Calculated properties

P diffusion along the Σ11 (113)[1-10] symmetric tilt grain boundary in fcc Rh by RPBE (remark: the same calculation in r2SCAN missed its lab check) -> energy of the substitutional P above the most stable state of P there 0.21 eV, energy of the pair of substitutional P and a vacancy on Rh sites above the most stable state of P there 1.19 eV, energy of the P interstitial or interstitialcy above the most stable state of P there 0.00 eV